Within rMS-RPBEl, triclinic Al4Se3SCl4 (P1) (remark: doubtful: it includes the strain energy of another functional's geometry) is found to have a mixing energy relative to AlSCl and AlSeCl in the C2/m structure of 0.949 meV atom⁻¹.